r2SCAN run on orthorhombic FeSi2 (iron disilicide) (space group Cmce), Be incorporated on the Si sublattice (Be_Si) (site 2 of 2), 1 out of 16 finished: substitution energy = 1.26 eV
HSE06 run on Pt2Al3 (space group P-3m1), Ga substituting for Pt, 1 in 18 (remark: doubtful) finished: substitution energy = 2.75 eV
MACE-MPA-0 (machine-learned potential) run on cubic calcium metasilicate perovskite, Gd incorporated on the Ca sublattice (Gd_Ca), 1 out of 8 finished: substitution energy = 0.20 eV
LDA run on fluorite-type PtSn2, Al incorporated on the Sn sublattice (Al_Sn), 1 out of 16 finished: substitution energy = -0.59 eV
PBEsol run on anticotunnite magnesium silicide, Ca incorporated on the Mg sublattice (Ca_Mg) (13-fold site), 1 out of 32 finished: substitution energy = -0.99 eV
PET-OMAD-S (machine-learned potential) run on D019 MoIr3, Be incorporated on the Ir sublattice (Be_Ir), 1 out of 18 finished: substitution energy = 0.61 eV
PET-MAD-S 1.6 (machine-learned potential) run on cubic ZrIr2Zn (space group Fm-3m), Pd incorporated on the Ir sublattice (Pd_Ir), 1 out of 16 finished: substitution energy = -0.01 eV
HSE06 run on triclinic Y3TaO7 (space group P-1), N incorporated on the O sublattice (N_O) (site 1 of 7), 1 out of 28 finished: substitution energy = 5.34 eV
HSE06 run on rhombohedral Ba4N2F (space group R-3m), As incorporated on the N sublattice (As_N), 1 out of 8 finished: substitution energy = -0.55 eV
PBEsol run on PtNi2Si3 (space group R3m), Sn substituting for Si (site 1 of 3), 1 in 12 finished: substitution energy = 0.46 eV
PBEsol run on tetragonal FePd9Ag2 (space group P4/mmm), Au incorporated on the Ag sublattice (Au_Ag), 1 out of 4 finished: substitution energy = -0.21 eV
PET-OMat-S (machine-learned potential) run on L12 Fe3Ge, Ta incorporated on the Ge sublattice (Ta_Ge), 1 out of 8 finished: substitution energy = 0.60 eV
r2SCAN+SOC run on orthorhombic Pd7Ag5 (space group Pmm2), Pt incorporated on the Pd sublattice (Pt_Pd) (site 1 of 5), 1 out of 21 (remark: doubtful: it includes the strain energy of another functional's geometry) finished: substitution energy = 0.11 eV
HSE06 run on tetragonal HfZr2Cu (space group P4/mmm), vanadium incorporated on the Hf sublattice, 1 out of 8 finished: substitution energy = 0.95 eV
SG4 run on Ti3Pd5 (space group P4/mmm), Na substituting for Ti (next to 10 Pd and 4 Ti), 1 in 12 (remark: doubtful: it includes the strain energy of another functional's geometry) finished: substitution energy = 2.89 eV
rev-vdW-DF2 run on La2PtCu3Al4 (space group P-4m2), Si substituting for Al (site 2 of 3), 1 in 16 (remark: doubtful: it includes the strain energy of another functional's geometry) finished: substitution energy = -0.11 eV
vdW-DF2 run on cubic HfPdAgAl (space group F-43m), Pb incorporated on the Al sublattice (Pb_Al), 1 out of 8 (remark: doubtful: it includes the strain energy of another functional's geometry) finished: substitution energy = 1.59 eV
SevenNet-l3i5 (machine-learned potential) run on orthorhombic MgCoCrS4 (space group Imma), Bi incorporated on the S sublattice (Bi_S) (next to 2 Co, 1 Cr and 1 Mg), 1 out of 16 finished: substitution energy = 1.56 eV
r2SCAN+SOC run on hexagonal Y5Ge3O (space group P63/mcm), Sc incorporated on the Y sublattice (Sc_Y) (8-fold site), 1 out of 20 (remark: doubtful: it includes the strain energy of another functional's geometry) finished: substitution energy = -0.03 eV
HSE06 run on MgCr2Te4 (space group I41/amd), Zn substituting for Cr, 1 in 8 (remark: doubtful: it includes the strain energy of another functional's geometry) finished: substitution energy = 1.32 eV
SevenNet-l3i5 (machine-learned potential) run on tetragonal Hf3Te2 (space group I4/mmm), Sn incorporated on the Hf sublattice (Sn_Hf) (10-fold site), 1 out of 15 (remark: doubtful: it includes the strain energy of another functional's geometry) finished: substitution energy = 0.52 eV
PET-OMAD-S (machine-learned potential) run on monoclinic Y2GaSnGe (space group P21/m), Al incorporated on the Ga sublattice (Al_Ga), 1 out of 6 finished: substitution energy = 0.44 eV
r2SCAN run on hexagonal WNi7 (space group P-6m2), Co incorporated on the Ni sublattice (Co_Ni) (site 3 of 3), 1 out of 21 (remark: doubtful: a missing or small moment may come from starting with too little spin, or none) finished: substitution energy = 0.39 eV
r2SCAN run on Pt6AuIn (space group P4/mmm), Ga substituting for Pt (next to 4 Au and 8 Pt), 1 in 24 finished: substitution energy = -0.99 eV
r2SCAN+SOC run on tetragonal HfNi2ZnAl4 (space group I4/mmm), Ti incorporated on the Hf sublattice (Ti_Hf), 1 out of 4 (remark: doubtful: it includes the strain energy of another functional's geometry) finished: substitution energy = 0.08 eV
PBEsol run on trigonal TaNbMo2C2 (space group P3m1), W incorporated on the Ta sublattice (W_Ta), 1 out of 4 finished: substitution energy = 0.96 eV
PBEsol run on tetragonal ZrIrPt2 (space group P4/mmm), Nb incorporated on the Zr sublattice (Nb_Zr), 1 out of 8 finished: substitution energy = 1.21 eV
PET-OMAD-S (machine-learned potential) run on SnSi7 (space group Pmm2), Al substituting for Si (site 4 of 7), 1 in 28 finished: substitution energy = 0.45 eV
r2SCAN+rVV10 run on tetragonal SrAg2GaSn (space group I4mm), Cu incorporated on the Ag sublattice (Cu_Ag), 1 out of 10 (remark: doubtful: it includes the strain energy of another functional's geometry) finished: substitution energy = 0.12 eV
r2SCAN+D3(BJ) run on triclinic Hf5Ti2C7 (space group P-1), Ta incorporated on the Hf sublattice (Ta_Hf) (site 3 of 3), 1 out of 10 finished: substitution energy = 0.29 eV
r2SCAN run on CaNi2O5 (space group Pmmn), Pt substituting for Ni, 1 in 8 finished: substitution energy = 2.15 eV
HSE06 run on orthorhombic BaSe3 (barium triselenide) (space group Cmcm), I incorporated on the Se sublattice (I_Se) (5-fold site), 1 out of 24 (remark: doubtful: it includes the strain energy of another functional's geometry) finished: substitution energy = 0.08 eV